First-principles data

Compound & Space group & System & Method & Electron affinity [eV] \\
\hline
InGa2Al2P5 & Cm & (010) surface, 7.8 Å film & HSE06 & 3.94 \\
(100) Na$_2$KP surface & Pmmn & t$_{film}$ = 14.7 Å & LDA & 3.24 \\